Br5 I1 Mo1 Sc1 [Pmma, #51]
functional: r2SCAN+U+rVV10
maximum local moment m_max: 2.28 μB
saturation magnetization: 0.00 T
magnetic energy difference ΔE = E_other − EFM (lowest-energy other order): -119 meV per magnetic atom

Co2AsO6 [Pnnm]
functional: r2SCAN+U
maximum local moment m_max: 0.15 μB
saturation magnetization: 0.14 T
absolute DOS spin polarization at EF: 100 %
magnetic energy difference ΔE = E_other − EFM (lowest-energy other order): 14 meV per magnetic atom

Cr2 Li3 O5 [P-1, #2]
functional: r2SCAN+U
maximum local moment m_max: 2.23 μB
saturation magnetization: 0.00 T
magnetic energy difference ΔE = E_other − EFM (lowest-energy other order): -11 meV per magnetic atom

As1 Ni2 Sc1 [P6_3/mmc, #194]
functional: r²SCAN
maximum local moment m_max: 0.18 μB
saturation magnetization: 0.07 T
absolute DOS spin polarization at EF: 33 %
magnetic energy difference ΔE = E_other − EFM (lowest-energy other order): 5 meV per magnetic atom

Fe5 Mg5 Ni2 O7 [P4/mmm, #123]
functional: r²SCAN
remark: the magnetic order is undecided
maximum local moment m_max: 3.32 μB
saturation magnetization: 1.09 T
absolute DOS spin polarization at EF: 79 %
magnetic energy difference ΔE = E_other − EFM (lowest-energy other order): 0.0 meV per magnetic atom

K3Ti3I14 [P-1]
functional: r2SCAN+rVV10
remark: the magnetic order is undecided
maximum local moment m_max: 0.90 μB
saturation magnetization: 0.01 T
magnetic energy difference ΔE = E_other − EFM (lowest-energy other order): 0.0 meV per magnetic atom

Fe1 O5 Sr3 [Immm, #71]
functional: r2SCAN+U
remark: the magnetic order is undecided
maximum local moment m_max: 3.47 μB
saturation magnetization: 0.36 T
absolute DOS spin polarization at EF: 100 %
magnetic energy difference ΔE = E_other − EFM (lowest-energy other order): 4 meV per magnetic atom

Nb1 O4 W1 [P2_1, #4]
functional: r²SCAN
maximum local moment m_max: 0.25 μB
saturation magnetization: 0.00 T
magnetic energy difference ΔE = E_other − EFM (lowest-energy other order): -19 meV per magnetic atom

Fe3 N1 Ni1 [P4/mmm, #123]
functional: PBE
maximum local moment m_max: 3.02 μB
saturation magnetization: 1.75 T
absolute DOS spin polarization at EF: 35 %
magnetic energy difference ΔE = E_other − EFM (lowest-energy other order): 73 meV per magnetic atom
measured: Fe3 N1 Ni1 (Pm-3m): saturation moment per atom = 1.44 μB

Cr1 Cs3 F5 [P4/mmm, #123]
functional: r2SCAN+U
maximum local moment m_max: 2.86 μB
saturation magnetization: 0.00 T
magnetic energy difference ΔE = E_other − EFM (lowest-energy other order): -8 meV per magnetic atom

CdCrCl4 [I41md]
functional: PBE
maximum local moment m_max: 3.36 μB
saturation magnetization: 0.30 T
magnetic energy difference ΔE = E_other − EFM (lowest-energy other order): 8 meV per magnetic atom

Mn1 Ni1 O5 V1 [C2/c, #15]
functional: r²SCAN
maximum local moment m_max: 3.27 μB
saturation magnetization: 0.25 T
magnetic energy difference ΔE = E_other − EFM (lowest-energy other order): -18 meV per magnetic atom

Eu2 F6 Mg1 [P-3m1, #164]
functional: r²SCAN
maximum local moment m_max: 6.82 μB
saturation magnetization: 1.44 T
magnetic energy difference ΔE = E_other − EFM (lowest-energy other order): 2 meV per magnetic atom

Mn4 Pd5 Sn4 [P-4m2, #115]
functional: r²SCAN
remark: the magnetic order is undecided
maximum local moment m_max: 4.24 μB
saturation magnetization: 0.82 T
absolute DOS spin polarization at EF: 17 %
magnetic energy difference ΔE = E_other − EFM (lowest-energy other order): 2 meV per magnetic atom

Co3 Rb2 Se4 [Ibam, #72]
functional: r2SCAN+rVV10
maximum local moment m_max: 2.23 μB
saturation magnetization: 0.00 T
magnetic energy difference ΔE = E_other − EFM (lowest-energy other order): -150 meV per magnetic atom

Fe2 Mo1 Na2 O5 [P-1, #2]
functional: r2SCAN+U
maximum local moment m_max: 3.95 μB
saturation magnetization: 0.97 T
magnetic energy difference ΔE = E_other − EFM (lowest-energy other order): -36.9 meV per magnetic atom

Eu1 Ga1 Si1 [P-6m2, #187]
functional: r²SCAN
maximum local moment m_max: 6.80 μB
saturation magnetization: 0.00 T
absolute DOS spin polarization at EF: 0.0 %
magnetic energy difference ΔE = E_other − EFM (lowest-energy other order): -10 meV per magnetic atom

Ba2 Mn1 O6 Tc1 [P-6m2, #187]
functional: r2SCAN+U
maximum local moment m_max: 2.54 μB
saturation magnetization: 0.00 T
magnetic energy difference ΔE = E_other − EFM (lowest-energy other order): -141 meV per magnetic atom

FePdCu [Imm2]
functional: PBE
maximum local moment m_max: 2.97 μB
saturation magnetization: 0.95 T
absolute DOS spin polarization at EF: 45 %
magnetic energy difference ΔE = E_other − EFM (lowest-energy other order): 102 meV per magnetic atom

Hf2 Os1 Ti3 [P3_112, #151]
functional: r²SCAN
maximum local moment m_max: 0.74 μB
saturation magnetization: 0.00 T
absolute DOS spin polarization at EF: 0.0 %
magnetic energy difference ΔE = E_other − EFM (lowest-energy other order): -22 meV per magnetic atom

Al3 Fe2 Sc1 Ti2 [P4mm, #99]
functional: PBE
maximum local moment m_max: 0.18 μB
saturation magnetization: 0.02 T
absolute DOS spin polarization at EF: 19 %
magnetic energy difference ΔE = E_other − EFM (lowest-energy other order): 0.0 meV per magnetic atom

Ba2 Ni1 O6 Sb1 [R-3m, #166]
functional: r2SCAN+U
maximum local moment m_max: 1.73 μB
saturation magnetization: 0.00 T
magnetic energy difference ΔE = E_other − EFM (lowest-energy other order): -9 meV per magnetic atom

La1 Si1 [Cmcm, #63]
functional: r²SCAN
maximum local moment m_max: 0.16 μB
saturation magnetization: 0.00 T
absolute DOS spin polarization at EF: 0.0 %
magnetic energy difference ΔE = E_other − EFM (lowest-energy other order): -13.9 meV per magnetic atom

MnO [F-43m]
functional: r2SCAN+U
maximum local moment m_max: 3.99 μB
saturation magnetization: 0.00 T
magnetic energy difference ΔE = E_other − EFM (lowest-energy other order): -178 meV per magnetic atom
measured: MnO (Fm-3m): ordered moment = 5 μB (for Mn, neutron diffraction)